DFT results

MACE-MPA-0 (machine-learned potential) run on HfNbAg (I4mm), in the unit cell of HfZrAg finished: elastic constant C44 = 41.19 GPa, Poisson's ratio (Hill average) = 0.403, longitudinal speed of sound in a polycrystal = 3.093 km/s, transverse speed of sound in a polycrystal = 1.249 km/s, elastic Debye temperature = 152.5 K
SevenNet-l3i5 (machine-learned potential) run on Ir3PdCu2 (P4mm) finished: elastic constant C44 = 90.71 GPa, Poisson's ratio (Hill average) = 0.345, longitudinal speed of sound in a polycrystal = 4.152 km/s, transverse speed of sound in a polycrystal = 2.022 km/s, elastic Debye temperature = 280.6 K
PET-OMat-S (machine-learned potential) run on Ni2PdCuIn8 (P422) finished: elastic constant C44 = 12.49 GPa, Poisson's ratio (Hill average) = 0.397, longitudinal speed of sound in a polycrystal = 3.300 km/s, transverse speed of sound in a polycrystal = 1.364 km/s, elastic Debye temperature = 170.3 K
MACE-MPA-0 (machine-learned potential) run on MnAl6Si2 (P-62m) finished: elastic constant C44 = 36.82 GPa, Poisson's ratio (Hill average) = 0.359, longitudinal speed of sound in a polycrystal = 6.017 km/s, transverse speed of sound in a polycrystal = 2.820 km/s, elastic Debye temperature = 383.4 K
PET-OMat-S (machine-learned potential) run on LaAg2Sn2 (I4/mmm) finished: elastic constant C44 = 17.01 GPa, Poisson's ratio (Hill average) = 0.358, longitudinal speed of sound in a polycrystal = 3.406 km/s, transverse speed of sound in a polycrystal = 1.603 km/s, elastic Debye temperature = 183.5 K
PBEsol run on fcc titanium finished: elastic constant C44 = 60.56 GPa, Poisson's ratio (Hill average) = 0.353, longitudinal speed of sound in a polycrystal = 5.923 km/s, transverse speed of sound in a polycrystal = 2.825 km/s, elastic Debye temperature = 370.5 K [expt.: Ti (P63/mmc): Poisson's ratio 0.321 (293 K), longitudinal speed of sound 6.071 km/s, transverse speed of sound 3125 m/s (298 K), Debye temperature 425 K (calorimetric, from low-temperature specific heat, critically selected value)]
PET-OMat-S (machine-learned potential) run on Ba6MgAu (I4/mmm) finished: elastic constant C44 = 7.92 GPa, Poisson's ratio (Hill average) = 0.234, longitudinal speed of sound in a polycrystal = 2.221 km/s, transverse speed of sound in a polycrystal = 1.309 km/s, elastic Debye temperature = 117.0 K
PET-OMAD-S (machine-learned potential) run on chalcopyrite MgSnSb2 finished: elastic constant C44 = 25.02 GPa, Poisson's ratio (Hill average) = 0.304, longitudinal speed of sound in a polycrystal = 3.823 km/s, transverse speed of sound in a polycrystal = 2.028 km/s, elastic Debye temperature = 207.6 K
MACE-MPA-0 (machine-learned potential) run on Ba2Au4GaGe3 (P-4m2) finished: elastic constant C44 = 33.11 GPa, Poisson's ratio (Hill average) = 0.317, longitudinal speed of sound in a polycrystal = 3.292 km/s, transverse speed of sound in a polycrystal = 1.704 km/s, elastic Debye temperature = 198.1 K
SevenNet-0 (machine-learned potential) run on V4CrSi3 (I4/mcm) finished: elastic constant C44 = 34.17 GPa, Poisson's ratio (Hill average) = 0.383, longitudinal speed of sound in a polycrystal = 6.723 km/s, transverse speed of sound in a polycrystal = 2.929 km/s, elastic Debye temperature = 420.2 K
MACE-MPA-0 (machine-learned potential) run on HfMo2CrN4 (P3m1) finished: elastic constant C44 = 138.9 GPa, Poisson's ratio (Hill average) = 0.306, longitudinal speed of sound in a polycrystal = 7.047 km/s, transverse speed of sound in a polycrystal = 3.726 km/s, elastic Debye temperature = 571.9 K
MACE-MPA-0 (machine-learned potential) run on MgHg4S3Se2 (R3m) finished: elastic constant C44 = 12.12 GPa, Poisson's ratio (Hill average) = 0.359, longitudinal speed of sound in a polycrystal = 3.151 km/s, transverse speed of sound in a polycrystal = 1.479 km/s, elastic Debye temperature = 163.7 K
r²SCAN run on ScPt2Hg (P4/mmm) (remark: doubtful: differences from other cells or methods may come from unequal k-meshes, smearings or other settings) finished: elastic constant C44 = 40.04 GPa
PET-MAD-S 1.6 (machine-learned potential) run on Sn3Sb2Se6 (P-31m) finished: elastic constant C44 = 25.06 GPa, Poisson's ratio (Hill average) = 0.286, longitudinal speed of sound in a polycrystal = 3.477 km/s, transverse speed of sound in a polycrystal = 1.903 km/s, elastic Debye temperature = 206.1 K
SevenNet-l3i5 (machine-learned potential) run on CdSc2Zr (P4/mmm) finished: elastic constant C44 = 30.81 GPa, Poisson's ratio (Hill average) = 0.331, longitudinal speed of sound in a polycrystal = 3.831 km/s, transverse speed of sound in a polycrystal = 1.927 km/s, elastic Debye temperature = 224.8 K
SevenNet-l3i5 (machine-learned potential) run on RhPdP (P4/nmm), in the unit cell of RhPdAs finished: elastic constant C44 = 9.60 GPa, Poisson's ratio (Hill average) = 0.403